Calculated properties

According to DFT (r2SCAN), Tl3PaF7 [Cm] has a saturation magnetization of 0.052 T.
According to DFT (r2SCAN), Na2CrZr2S6 [C2/m] has a saturation magnetization of 0.10 T and an electron spin polarisation at ε_F of -44 %.
According to r2SCAN+U, LiNiFeF6 [P42nm] has a saturation magnetization of 0.36 T.
According to DFT (r2SCAN), ZrTi3C2 [P-3m1] has a saturation magnetization of 0.057 T and an electron spin polarisation at ε_F of 8 %.
At the DFT (r2SCAN) level, TiMn5Rh6 [Cmmm] shows a saturation magnetization of 1.52 T and an electron spin polarisation at ε_F of 59 %.
At the DFT (r2SCAN) level, MgFe5 [F-43m] shows a saturation magnetization of 1.88 T and an electron spin polarisation at ε_F of -79 %.
According to r2SCAN+U, BaZnCrF7 [P21/c] has a saturation magnetization of 0.27 T.
At the r2SCAN+U level, Ac2CuNiO6 [Fm-3m] shows a saturation magnetization of 0.096 T and an electron spin polarisation at ε_F of -14 %.